DFT results

Within DFT-r2SCAN, a Zn atom (bonded to 4 O; 3.19 Å from the defect) at an O vacancy (charge +2; the missing O was bonded to 1 In and 2 Ga; nearest metals In at 2.1 Å, Ga at 2.6 Å, Ga at 2.7 Å, Zn at 3.2 Å and In at 3.3 Å) in amorphous InGaZnO_x (In/Ga/Zn molar ratio 2/1/1) (remark: not checked against measurements; a learned potential made the glass; without the cell's charged background, about 0.2 eV higher per unit of positive charge; with the core hole its sign may differ) is found to have a Zn 1s XPS binding energy shift (initial-state approximation) referenced to the mean of all Zn sites in the defect-free film of 0.23 eV and a defect-induced initial-state shift in the Zn 1s binding energy of the same atom of 0.04 eV.
A Zn atom (bonded to 4 O; 3.07 Å from the defect) at an O vacancy holding two H (charge +2; as one H on metal and a hydroxyl; the missing O was bonded to 1 In, 1 Ga and 2 Zn; nearest metals Ga at 1.7 Å, Zn at 2.1 Å, Zn at 2.3 Å, In at 2.8 Å and Ga at 3.5 Å) in amorphous InGaZnO_x (In/Ga/Zn molar ratio 1/3/2) was studied in DFT-r2SCAN (remark: not checked against measurements; a learned potential made the glass; without the cell's charged background, about 0.2 eV higher per unit of positive charge; with the core hole its sign may differ), where its Zn 1s XPS binding energy shift (initial-state approximation) referenced to the mean of all Zn sites in the defect-free film equals 0.04 eV and its defect-induced initial-state shift in the Zn 1s binding energy of the same atom equals 0.10 eV.